First-principles data

At the r2SCAN level, rutile GeO2 (P42/mnm) with H at 1.04% of the O positions and a dopant density of 7.5 × 10²⁰ /cm³ (periodically doped with neutral impurities, r2SCAN cell parameters from before doping) (remark: not checked against measurements) shows a change in the Fermi level's height above the CBM on including SOC (rigid bands of the undoped host filled with as many electrons) of 0.000 eV.
At the r2SCAN level, c-Ge (Fd-3m) containing 1.4×10²¹ Mg atoms per cm³ on lattice sites (3.12 at.%) (periodic array of neutral dopants, at the undoped r2SCAN lattice, conduction band edge taken at L) (remark: not checked against measurements) shows a SOC-induced change in E_VBM − E_F (undoped host, rigid-band approximation, same hole concentration) of 0.094 eV.
At the r2SCAN on r2SCAN+rVV10 geometries level, 2H-MoTe2 (P63/mmc) substitutionally doped with bromine to 4.1×10²⁰ cm⁻³ (1.56% of the tellurium sites) (layered bulk, q = 0 dopants in a periodic supercell, cell fixed at the host r2SCAN+rVV10 lattice, dopant site 3m) (remark: not checked against measurements; another form is close in energy, and other methods may prefer it) shows a change in the Fermi level's height above the CBM on including SOC (rigid bands of the undoped host filled with as many electrons) of -0.002 eV.
At the r2SCAN level, InAs (F-43m) with Hf on 3.12% of the In sites (5.6×10²⁰ cm⁻³) (periodic array of neutral dopants, at the undoped r2SCAN+rVV10 lattice) (remark: not checked against measurements; dopant states pin the Fermi level, so the carrier count is an estimate) shows a change in the Fermi level's height above the CBM on including SOC (rigid bands of the undoped host filled with as many electrons) of -0.001 eV.
At the r2SCAN level, cubic BN (F-43m) with Be/(Be+B) = 3.12% (2.7×10²¹ cm⁻³) (periodically doped with neutral impurities, r2SCAN cell parameters from before doping) (remark: not checked against measurements) shows a SOC-induced change in E_VBM − E_F (undoped host, rigid-band approximation, same hole concentration) of 0.007 eV.
According to r2SCAN, BAs (F-43m) with 3.12% of the As atoms replaced by S (1.1×10²¹ cm⁻³) (periodically doped with neutral impurities, r2SCAN cell parameters from before doping) (remark: not checked against measurements) has a change in the Fermi level's height above the CBM on including SOC (rigid bands of the undoped host filled with as many electrons) of 0.000 eV.
According to r2SCAN, the F-43m BAs host with silicon incorporated at 1.56% of the arsenic lattice positions (5.7×10²⁰ cm⁻³) (periodically doped with neutral impurities, r2SCAN cell parameters from before doping) (remark: not checked against measurements) has a SOC-induced change in E_VBM − E_F (undoped host, rigid-band approximation, same hole concentration) of 0.062 eV.
According to r2SCAN, heavily Mo-doped In2O3 (Ia-3) with 3.12% substitution on the In sublattice (9.5×10²⁰ cm⁻³) (neutral dopants in a periodic supercell, site with 6 O neighbours, lattice fixed at the undoped host's r2SCAN values, site symmetry -3) (remark: not checked against measurements; another form is close in energy, and other methods may prefer it; dopant states pin the Fermi level, so the carrier count is an estimate) has a change in the Fermi level's height above the CBM on including SOC (rigid bands of the undoped host filled with as many electrons) of -0.001 eV.
According to r2SCAN, cubic BN (F-43m) with Si/(Si+B) = 3.12% (2.7×10²¹ cm⁻³) (periodically doped with neutral impurities, r2SCAN cell parameters from before doping) (remark: not checked against measurements) has a change in the Fermi level's height above the CBM on including SOC (rigid bands of the undoped host filled with as many electrons) of 0.000 eV.
At the r2SCAN level, GaAlAs2 (P-4m2) with Si on 6.25% of the Al sites (6.8×10²⁰ cm⁻³) (ordered alloy, periodic array of neutral dopants, at the undoped r2SCAN lattice) (remark: not checked against measurements) shows a change in the Fermi level's height above the CBM on including SOC (rigid bands of the undoped host filled with as many electrons) of -0.001 eV.
According to r2SCAN, GaP (F-43m) with 6.25% of the P atoms replaced by C (1.5×10²¹ cm⁻³) (periodically doped with neutral impurities, r2SCAN cell parameters from before doping) (remark: not checked against measurements) has a SOC-induced change in E_VBM − E_F (undoped host, rigid-band approximation, same hole concentration) of 0.027 eV.
At the r2SCAN level, Si3Ge:Tl (P-4m2, [Tl] = 3.8×10²⁰ cm⁻³, 3.12% of Ge sites) (ordered alloy, periodically repeated neutral dopants, lattice constants fixed at the undoped r2SCAN values) (remark: not checked against measurements) shows a SOC-induced change in E_VBM − E_F (undoped host, rigid-band approximation, same hole concentration) of 0.036 eV.